amorphous SiO2 of low density, one N2 molecule, at one cell's bottleneck, in a ring of 8 Si and 8 O atoms, centred 2.76 Å from the nearest atom of the undisturbed glass, closest contact N to O 2.84 Å, at the transition state; r2SCAN+rVV10 (remark: the glass is a bond-switching model; one of the path's saddles is unconfirmed, so the barrier may be too low; the top is approximate, as no saddle converged); rigid-host harmonic ω_max of the guest 2500 cm-1; 2nd highest harmonic normal-mode frequency of the gas species with the glass network fixed 160 cm-1; guest harm. vib. freq. (3rd highest, glass fixed) 140 cm-1; 4th highest harmonic eigenfrequency of the guest with the glass immobilised 110 cm-1; 5th highest harmonic eigenfrequency of the guest with the glass immobilised 70 cm-1